First-principles data

## Ni_4 on fully CH$_3$-terminated Si(111) (one CH$_3$ on each top Si atom), lowest form found, unreacted with the surface
PBEsol results
remark: the same calculation in r2SCAN+rVV10 missed its lab check; an atom lies within the surface; the lowest form lies wholly beneath the top layer; the flat form isn't level
binding energy per atom against isolated adatoms (positive if bound): 0.27 eV
energy per atom relative to the bulk metal: 0.23 eV
energy to split into adsorbed clusters of 2 and 2 atoms: 0.88 eV